melt-quenched amorphous InGaZnO₄ (quench rate 3 K/ps), Zn atom (neighbours O at 1.94, 1.99 and 2.01 Å; H at 1.69 Å; nearest metal Zn at 2.88 Å; 1.69 Å from the defect) at interstitial H (charge -1; as H on metal; nearest metals Zn at 1.7 Å, Zn at 1.9 Å, In at 2.2 Å, Ga at 2.7 Å and Ga at 3.1 Å) | r2SCAN ΔSCF (remark: not checked against measurements; a learned potential made the glass; usually not the lowest form at this charge; includes a lasting rearrangement of the glass; without the cell's charged background, about 0.2 eV higher per unit of positive charge) | ΔE_B(Zn 2p) with respect to the pristine-film Zn average: 0.14 eV